Simulation summary

When Cl<sub>6</sub>LiNaTe (P-31c) is calculated with r2SCAN+rVV10, the electron mass (in the ab plane) is 8.5 m_e and the electron mass (along c) is 4.5 m_e.
We ran r²SCAN on ZnGaAsS (R3m) and found that its electron mass (in the ab plane) is 0.14 m_e and its electron mass (along c) is 0.14 m_e.
We ran r2SCAN+U+rVV10 on Br<sub>4</sub>Cs<sub>2</sub>I<sub>2</sub>V (I4/mmm) and found that its electron mass (in the ab plane) is 1.9 m_e and its electron mass (along c) is 2.7 m_e.
When CaFeLaO<sub>6</sub>Sb (P1) is calculated with r2SCAN+U, the electron mass (at 10° from b) is 0.49 m_e, the electron mass (at 16° from c) is 0.56 m_e and the electron mass (at 17° from the normal to the bc plane) is 0.61 m_e.
When CsF<sub>5</sub> (P6<sub>3</sub>/mmc) is calculated with r²SCAN, the electron mass (along c) is 1.5 m_e.
When Th2N3H (P3m1) is calculated with r²SCAN, the electron mass (in the ab plane) is 0.57 m_e and the electron mass (along c) is 1.2 m_e.
When K3Dy2YO6 (C2/m) is calculated with r²SCAN, the electron mass (at 2° from the normal to the ab plane) is 0.67 m_e and the electron mass (across that direction) is 0.68 m_e.
When C3H5N3O5Sr (Ima2) is calculated with r2SCAN+rVV10, the electron mass (along c) is 3.0 m_e and the electron mass (along b) is 49 m_e.